Simulation summary

compound  symmetry  system  method  remark  result
γ-MnP<sub>4</sub>  -  -  r²SCAN  -  maximum thickness-shear electromechanical coupling coefficient k² 0.0 %; maximum effective transverse piezoelectric coefficient e<sub>31</sub>,f 0.14 C m⁻²; largest energy harvesting figure of merit e<sub>31</sub>,f²/ε 0.1 GPa
K2S3  Cmc21  -  r2SCAN+rVV10  -  phonon free energy F<sub>ph</sub>(50 K) 31 meV/atom; phonon free energy F<sub>ph</sub>(100 K) 27 meV/atom; phonon free energy F<sub>ph</sub>(200 K) 6 meV/atom; phonon free energy F<sub>ph</sub>(298 K) -26 meV/atom; phonon free energy F<sub>ph</sub>(600 K) -165 meV/atom; phonon free energy F<sub>ph</sub>(1000 K) -409 meV/atom
Sr<sub>2</sub>FeO<sub>3</sub>Br  P4/nmm  Br 3d core level, reference: BiOBr, in space group 129  r²SCAN  -  binding energy with respect to the top of the valence band 67.80 eV; core-level shift (CLS) 1.50 eV; initial-state BE shift 0.92 eV; final-state part of the XPS binding energy shift 0.59 eV
BaGa<sub>2</sub>O<sub>4</sub>  Cc  at 300 K  r²SCAN  -  lattice thermal conductivity along the a axis 2.6 W/mK; κ<sub>lat</sub> (b axis) 1.9 W/mK; lattice thermal conductivity κ<sub>l</sub> in the c direction 3.1 W/mK
CaAgSb  Pnma  CB electrons  r2SCAN + SOC  The undoped crystal's own electrons and holes change the coefficient by 10 μV/K or more up to 10¹⁹ per cm³ at 300 K, up to 10¹⁹ at 600 K and up to 10²⁰ at 900 K, and the second set's often at heavier doping and lower temperature too. Those values, of which some even have their sign reversed, hang on the gap, and on giving electrons and holes the same relaxation time. r2SCAN usually makes a gap too narrow. HSE06 gives these bands a gap of 0.33 eV  (PF/τ)_max (600 K, abs(S) ≥ 100 μV/K) 27 ×10¹⁰ W/(m K² s)
CaRuO<sub>3</sub>  Cmcm  at 600 K  r²SCAN  -  third-order force as a percentage of the second-order force for classical thermal displacements 21; 4ph percentage of the scattering rate of heat-carrying modes 10; coherence contribution to lattice thermal conductivity in percent 6
SmBi<sub>2</sub>O<sub>4</sub>Cl  P4/mmm  at 300 K  r²SCAN  -  median speed of heat-carrying phonons along the lowest-κ direction 1.0 km/s; median lifetime of phonons carrying heat along the worst-conducting direction 25 ps
AgScSe<sub>2</sub>  P-3m1  -  r2SCAN + SOC  The undoped crystal's own electrons and holes change the coefficient by 10 μV/K or more up to 10¹⁸ per cm³ at 900 K, and the second set's often at heavier doping and lower temperature too. Those values hang on the gap, and on giving electrons and holes the same relaxation time. r2SCAN usually makes a gap too narrow. HSE06 gives these bands a gap of 1.38 eV  intrinsic a-axis conductivity per unit relaxation time (σ<sub>a</sub>/τ) at T = 600 K 0.0016 ×10¹⁸ per Ω m s; intrinsic a-axis conductivity per unit relaxation time (σ<sub>a</sub>/τ) at T = 900 K 0.052 ×10¹⁸ per Ω m s; conductivity-to-relaxation-time ratio (undoped, c direction, 600 K) 0.00081 ×10¹⁸ per Ω m s; conductivity-to-relaxation-time ratio (undoped, c direction, 900 K) 0.031 ×10¹⁸ per Ω m s
Ca2ZrSe4  Pbam  -  r2SCAN+rVV10  -  average self-force constant of Ca 74 N/m; average self-force constant of Zr 126 N/m; average self-force constant of Se 98 N/m
GaNbO<sub>4</sub>  C2/m  -  r²SCAN  -  root-mean-square displacement of gallium atoms along a at 298 K 0.072 Å; Ga rms displacement from equilibrium along b, ⟨u_b²⟩^(1/2), at 298 K 0.065 Å; root-mean-square displacement of gallium along the c axis at 298 K 0.065 Å; root-mean-square displacement of niobium atoms along a at 298 K 0.066 Å; Nb rms displacement from equilibrium along b, ⟨u_b²⟩^(1/2), at 298 K 0.056 Å; root-mean-square displacement of niobium along the c axis at 298 K 0.060 Å
gasparite-(La) (LaAsO<sub>4</sub>)  -  -  r²SCAN  -  Frohlich constant for electrons 2.57; electron polaron binding energy E<sub>p</sub> 138 meV; polaronic electron mass 0.94 m_0; Frohlich coupling strength for holes 6.24; mean LO phonon frequency ω<sub>LO</sub> 52 meV
BaAuSF  Cmme  at 300 K  r²SCAN  -  frequency at which the normalised accumulated lattice thermal conductivity for 100 nm crystallites reaches 50% 45 1/cm; frequency at which the normalised accumulated lattice thermal conductivity for 100 nm crystallites reaches 90% 196 1/cm
Nd<sub>2</sub>Ta<sub>2</sub>O<sub>7</sub>Cl<sub>2</sub>  C2/m  -  r²SCAN  -  average frequency weighted by the Nd partial VDOS 139 1/cm; average frequency weighted by the Ta partial VDOS 186 1/cm; average frequency weighted by the O partial VDOS 437 1/cm; average frequency weighted by the Cl partial VDOS 194 1/cm
Co<sub>2</sub>C  Pnnm  -  r²SCAN  -  percent a-axis strain at 1% volumetric strain 0.30; percentage b-axis strain at 1% volumetric strain 0.42; Δc/c<sub>0</sub> in percent at a ΔV/V<sub>0</sub> of 1% 0.28
SrZrSi<sub>3</sub>O<sub>9</sub>  P-6c2  -  r²SCAN  -  phonon cut-off frequency ν<sub>max</sub> 1123 1/cm; highest zone-centre LO frequency 1123 1/cm; phonon band center 476 1/cm; Debye temperature θ<sub>D</sub> from the average phonon frequency 914 K; largest gap in the phonon spectrum 99 1/cm; zero-point vibrational energy 88.6 meV/atom
ordered W<sub>0.75</sub>Mo<sub>0.25</sub>  I4/mmm  -  PBEsol + SOC  -  resistivity temperature coefficient α at room temperature 0.37 % per K; electrical resistivity at 77 K 0.77 μΩ cm; resistivity of a 8 nm nanowire along the most favorable of the three axes at room temperature 17 μΩ cm; current-weighted average electron MFP ⟨ℓ⟩ at room temperature 16 nm; Drude momentum relaxation time at room temperature 16 fs; electronic contribution to the thermal conductivity at room temperature (Wiedemann–Franz law) 120 W/mK
Ba<sub>3</sub>Zn<sub>2</sub>P<sub>4</sub>  C2/m  at 600 K  r2SCAN+rVV10  -  lattice thermal conductivity along the a axis 1.1 W/mK; κ<sub>lat</sub> (b axis) 1.4 W/mK; lattice thermal conductivity κ<sub>l</sub> in the c direction 1.0 W/mK
SrAg<sub>2</sub>V<sub>4</sub>O<sub>12</sub>  P4/nbm  mobile holes (h⁺)  HSE06 + SOC  The holes are so heavy that they may hop rather than move in bands, which the calculation assumes  Seebeck coefficient at 600 K and a carrier concentration of 1e+18 cm⁻³ 780 uV/K; Seebeck coefficient at 600 K and a carrier concentration of 1e+19 cm⁻³ 582 uV/K; Seebeck coefficient at 600 K and a carrier concentration of 1e+20 cm⁻³ 383 uV/K; Seebeck coefficient at 600 K and a carrier concentration of 1e+21 cm⁻³ 184 uV/K
Pa<sub>2</sub>N<sub>3</sub>Cl  C2/m  at 600 K  r2SCAN+rVV10  -  lattice contribution to the thermal conductivity along a within one grain of size 100 nm 0.52 W/mK; b-axis lattice thermal conductivity of a single 100 nm grain 4.0 W/mK; lattice thermal conductivity along the c axis within a single 100 nm grain 2.9 W/mK
La<sub>2</sub>CuSnO<sub>6</sub>  P2<sub>1</sub>/m  -  r²SCAN  -  root-mean-square displacement of lanthanum atoms along a at 298 K 0.074 Å; La rms displacement from equilibrium along b, ⟨u_b²⟩^(1/2), at 298 K 0.074 Å; root-mean-square displacement of lanthanum along the c axis at 298 K 0.080 Å; root-mean-square displacement of copper atoms along a at 298 K 0.066 Å; Cu rms displacement from equilibrium along b, ⟨u_b²⟩^(1/2), at 298 K 0.062 Å; root-mean-square displacement of copper along the c axis at 298 K 0.090 Å
Y<sub>4</sub>OsBr<sub>4</sub>  C2/c  at 300 K  r2SCAN+rVV10  -  lattice thermal conductivity along the a axis 1.2 W/mK; κ<sub>lat</sub> (b axis) 1.2 W/mK; lattice thermal conductivity κ<sub>l</sub> in the c direction 2.8 W/mK
K<sub>3</sub>Ho(PO<sub>4</sub>)<sub>2</sub>  P2<sub>1</sub>/m  -  r²SCAN  -  Frohlich constant for electrons 3.46; electron polaron binding energy E<sub>p</sub> 174 meV; polaronic electron mass 1.2 m_0; mean LO phonon frequency ω<sub>LO</sub> 48 meV
Ba<sub>2</sub>CoSbO<sub>6</sub>  I4/mmm  -  HSE  -  high-frequency dielectric constant ε<sub>∞</sub> 4.96; index of refraction 2.23; double refraction 0.239; R (below E<sub>g</sub>) 0.145; optical polarizability 18.2 Å³ per formula unit
ordered Cd<sub>0.75</sub>Zn<sub>0.25</sub>S  P-43m  -  r²SCAN  -  conduction band edge slope dE_c/dT at room temperature with fixed lattice parameters -0.18 meV/K; zero-point renormalization of the conduction band minimum at fixed lattice parameters -38 meV; electron–phonon renormalisation of the conduction band minimum at room temperature with fixed lattice parameters -77 meV
BaSrZrSnO6  F-43m  -  r²SCAN  signs depend on the cell's orientation  d14 coefficient for second-harmonic generation 0.08 pm/V
Ag2CdGeS4  Pmn21  -  r²SCAN  -  temperature derivative of the energy gap at room temperature -0.22 meV/K; zero-point motion correction to the bandgap -93 meV; vibrational correction to the energy gap at room temperature including zero-point motion -121 meV; thermal shift of the energy gap on going from 0 to 300 K -28 meV; isotropic average of the electronic dielectric tensor 6.30
KMgIrCl<sub>6</sub>  P-31c  -  r2SCAN+rVV10  without LO-TO splitting  top zone-centre optical mode 336 1/cm
antiperovskite SrPt<sub>3</sub>P  -  -  PBEsol + SOC  -  intrinsic resistivity at 300 K 92.0 μΩ cm
LiCaAs  Pnma  -  r²SCAN  -  heat capacity per unit mass at constant volume and 298 K 0.553 kJ/(kg K)
LaAgMo<sub>2</sub>O<sub>8</sub>  I-4  mobile holes (h⁺)  HSE06 + SOC  The holes are so heavy that they may hop rather than move in bands, which the calculation assumes  Seebeck coefficient at room temperature and a carrier concentration of 1e+18 cm⁻³ 734 uV/K; Seebeck coefficient at room temperature and a carrier concentration of 1e+19 cm⁻³ 536 uV/K; Seebeck coefficient at room temperature and a carrier concentration of 1e+20 cm⁻³ 339 uV/K; Seebeck coefficient at room temperature and a carrier concentration of 1e+21 cm⁻³ 152 uV/K
LuNbO<sub>4</sub>  C2/m  mobile holes (h⁺)  r2SCAN + SOC  The holes are so heavy that they may hop rather than move in bands, which the calculation assumes  Seebeck coefficient at 900 K and a carrier concentration of 1e+18 cm⁻³ 879 uV/K; Seebeck coefficient at 900 K and a carrier concentration of 1e+19 cm⁻³ 681 uV/K; Seebeck coefficient at 900 K and a carrier concentration of 1e+20 cm⁻³ 482 uV/K; Seebeck coefficient at 900 K and a carrier concentration of 1e+21 cm⁻³ 284 uV/K
Li<sub>2</sub>S  Pnma  -  HSE  -  high-frequency dielectric constant ε<sub>∞</sub> 4.13; index of refraction 2.03; double refraction 0.020; R (below E<sub>g</sub>) 0.116; optical polarizability 5.26 Å³ per formula unit